Calculated properties

r²SCAN+rVV10 predicts that antipolar Pbca-ZrO2 with 6.25% of the host cations replaced by neodymium and 1.56% of the oxygen sites left vacant to compensate (clamped to the polar phase's (111) plane at +2% biaxial strain, in its own lowest orientation, one quasi-random Zr30Nd2O63 cell) has a mean Bader charge on Nd atoms of 2.21 e, a mean Bader charge on Zr atoms of 2.69 e and a mean Bader charge on O atoms of -1.35 e.